At the RPBE ΔSCF on r²SCAN+rVV10 geometries level, a surface Ni atom (bonded to 5 Si, and to Cl of the adsorbate; 0.2 Å above the adsorbate-free surface's top heavy atom) beside reacted WCl5 (split into Cl4W (on Ni and Si) and Cl (on Si)) on bare NiSi(010), in the setting Pnma, whose b is the shortest axis (coverage 0.89 per nm²) (remark: its lab check passed, but had no case like this; the thin slab distorts; the surface is metastable, as it has a lower form; its calibration, in a metal, may not carry over; other products may be lower) shows a Ni 2p3/2 binding energy (referenced to the Fermi level, calibrated to one measured line) of 852.53 eV.